Q: What does r²SCAN+rVV10 give for the Os(101̄1)/HfO₂(010) [Pbca] interface?
A: The shortest nearest-neighbor distance across the interface is 1.99 Å and the interface dipole potential step ΔV is 0.57 eV.